Simulation summary

At the PBEsol level, orthorhombic ordered Ga₀.₅Al₀.₅P₀.₅As₀.₅ (Pmm2, #25) (biaxial ε_∥ = -0.5%, (001) plane) shows a longest P–neighbour distance in the first coordination sphere of 2.376 Å and an ε_⊥ (normal to the (001) plane) of 0.481 %.
At the PBEsol level, orthorhombic AlAsBiP (Pmm2, #25) (at p = 1 GPa) shows a longest P–neighbour distance in the first coordination sphere of 2.357 Å and a volumetric strain of -1.692 %.
At the PBE level, Al5PAs3Sb (Imm2) (-1.2% biaxial strain in the (001) plane) shows a longest P–neighbour distance in the first coordination sphere of 2.420 Å and an ε_⊥ (normal to the (001) plane) of 1.143 %.
According to PBE, orthorhombic Au₄GeP₄Pb (Amm2, #38) (biaxial ε_∥ = +1.5%, (010) plane) has a longest P–neighbour distance in the first coordination sphere of 2.399 Å and an ε_⊥ (normal to the (010) plane) of -0.990 %.